ωB97X-D3(BJ) run on gaseous ZrCl4(PMe3)⁻, doublet, anion of: tetrachloro(trimethylphosphine)zirconium finished: largest Cl-Zr-P angle = 172 degrees